First-principles data

Calculations on a slab model of the orthorhombic Pca21 HfO2 (010) surface (free-standing, 2 cation layers) (polar axis c, with 2 H2O taken up on each face per 26 Å² cell) with r2SCAN on r2SCAN+rVV10 geometries (remark: the same calculation in r2SCAN+rVV10 missed its lab check) yield a surface energy (mean of both faces, relative to the crystal and free H2O at 0 K) of -0.17 J/m2.

With r2SCAN on r2SCAN+rVV10 geometries, we obtain for a Pbcn Hf0.5Zr0.5O2 (111) slab in vacuum (5 cation layers) (indexed on a 4.9 × 5.7 × 5.2 Å cell, Hf and Zr in alternate planes, with 2 × (O replaced by 2 F) on each face per 48 Å² cell) (remark: not checked against measurements) a surface energy (mean of both faces, relative to the crystal and free HF and H2O at 0 K) of -0.28 J/m2, an energy relative to the bulk monoclinic (P21/c) phase and free HF and H2O at 0 K of 23.7 meV per cation, an energy of the crystal that it was cut from relative to the bulk monoclinic (P21/c) phase of 107.4 meV per cation and a magnitude of the difference between its faces' vacuum levels of 0.06 eV.

Experiment gives Co (Fm-3m) a mean surface energy of 1.95 J/m² (solid at melting point). Calculations on a (2-1-10)-oriented surface of Co (cobalt) in #194 (unreconstructed, terrace ending in a close pair of planes, vicinal to (10-10), lowest-energy edge termination in PBEsol, whose least coordinated atom is Co with 7 neighbours) with RPBE on rescaled PBEsol geometries (remark: not checked against measurements) yield a surface energy of 2.18 J/m2.